Simulation summary

crystal & system & functional & remark & result \\
\hline
restructured surface of fluorine-containing amorphous SiO2 following uptake of 4.1 HF per nm² & periodic surface cell, 1.45 nm² in area & r2SCAN+rVV10 & a rebuilt layer, which a real surface needn't reach; one patch of a glass that a learned potential made & mean Bader charge before the modification, lifted surface O bonded to 2 H of the added atoms -1.68 e; average Bader charge after modification on lifted surface O bonded to 2 added H -1.19 e \\
rearranged configuration of clean monoclinic HfO2(001) after HF adsorption at 17.1 molecules/nm² & periodic surface cell, 1.05 nm² in area & r2SCAN+rVV10 & a rebuilt layer, which a real surface needn't reach & mean Bader charge before the modification, lifted surface O bonded to 2 H of the added atoms -1.27 e; average Bader charge after modification on lifted surface O bonded to 2 added H -1.23 e; mean intact O–Hf back-bond length prior to modification for a raised surface O atom that binds 2 added H 1.949 Å; mean bond length after surface treatment for the retained back bonds to hafnium of a lifted surface oxygen atom binding 2 added H 2.300 Å \\
Si0.5Ge0.5(100)-2×1 with one Cl per dimer atom, post-replacement of 6.5 Cl/nm² with F & periodic surface cell, 1.23 nm² in area & r2SCAN+rVV10 & a rebuilt layer, which a real surface needn't reach; one random arrangement of the alloy & ⟨q_Bader⟩ before modification, surface Si sites taking up 2 added F 0.89 e; average intact back-bond distance to Ge and Si prior to modification, for surface Si subsequently coordinated by 2 added F 2.364 Å; modified-surface average length of uncleaved back bonds to germanium and silicon, for surface silicon bound to 2 of the introduced fluorine atoms 2.354 Å \\
restructured surface of fluorine-containing amorphous Al2O3 following uptake of 7.2 HF per nm² & periodic surface cell, 1.11 nm² in area & r2SCAN+rVV10 & a rebuilt layer, which a real surface needn't reach; one patch of a glass that a learned potential made & ⟨q_Bader⟩ before modification, surface Al sites taking up 1 added F 2.59 e; avg. Bader partial charge, surface Al carrying 1 added F, after modification 2.60 e; mean Al–O back-bond length before modification, for back bonds that stay intact, surface Al bonded to 1 of the added F 1.832 Å; average backbond length to O after the modification for surface Al bound to 1 of the added F (intact backbonds only) 1.831 Å \\
initially unpassivated copper (111) surface with oxygen adsorbed to an areal density of 9.1 atoms/nm² & periodic surface cell, 0.66 nm² in area & r2SCAN+rVV10 & a rebuilt layer, which a real surface needn't reach & mean Bader charge before the modification, lifted surface Cu bonded to 2 O of the added atoms -0.03 e; average Bader charge after modification on lifted surface Cu bonded to 2 added O 0.65 e; average length of the intact Cu–Cu back bonds before surface modification, for a lifted surface Cu that binds 2 added O 2.518 Å; ⟨d_Cu–Cu⟩ of intact back bonds on the modified surface (lifted surface Cu bearing 2 added O) 2.720 Å \\
Si(111), with one H on each top Si atom, after adsorbing 2.6 HCl per nm² & 1.15 nm² cell & r2SCAN+rVV10 & a rebuilt layer, which a real surface needn't reach & mean Bader charge before the modification, lifted surface Si bonded to 3 Cl of the added atoms 0.67 e; average Bader charge after modification on lifted surface Si bonded to 3 added Cl 1.86 e \\
AlN(10-10), with one F on each top Al and one H on each top N, after adsorbing 8.6 HF per nm² & 0.93 nm² cell & r2SCAN+rVV10 & a rebuilt layer, which a real surface needn't reach & ⟨q_Bader⟩ before modification, surface Al sites taking up 1 added F 2.52 e; avg. Bader partial charge, surface Al carrying 1 added F, after modification 2.55 e; mean Al–N back-bond length before modification, for back bonds that stay intact, surface Al bonded to 1 of the added F 1.886 Å; average backbond length to N after the modification for surface Al bound to 1 of the added F (intact backbonds only) 1.897 Å \\
initially bare InP(110), after adsorbing 10.9 H per nm² & 1.47 nm² cell & r2SCAN+rVV10 & a rebuilt layer, which a real surface needn't reach & ⟨q_Bader⟩ before modification, surface In sites taking up 1 added H 0.87 e; avg. Bader partial charge, surface In carrying 1 added H, after modification 1.01 e; mean In–P back-bond length before modification, for back bonds that stay intact, surface In bonded to 1 of the added H 2.512 Å; average backbond length to P after the modification for surface In bound to 1 of the added H (intact backbonds only) 2.572 Å \\